First-principles data

Q: What does EAM (force field) give for NiW₂ (space group Fm-3m, no. 225) (remark: doubtful: the cell is unstable against strain in DFT)?
A: The bulk modulus is 194 GPa.

Q: What does MACE-MPA-0 (machine-learned potential) give for In₂GaAs₃ (space group Imm2, no. 44)?
A: The formation energy is -0.27 eV/atom.

Q: What does GGA-PBEsol give for Co₅PdNi₄ (space group P3m1, no. 156) (under biaxial strain of -1.5% in the (0001) plane)?
A: The density of states within about 0.2 eV of the Fermi level is 1.018 states/eV per atom, the spin polarisation near the Fermi level is -68.11 %, the largest spin moment on one atom is 1.725 μB, the energy relative to the unstrained cell is 7.613 meV/atom and the mean in-plane stress, positive in tension is -7.343 GPa.

Task: estimate the GGA-PBE result for Mg3P2 (space group Pn-3m) (+1.5% biaxial strain in the (111) plane, other dimensions held).
Answer: energy relative to the unstrained cell 4.185 meV/atom and mean in-plane stress, positive in tension 1.984 GPa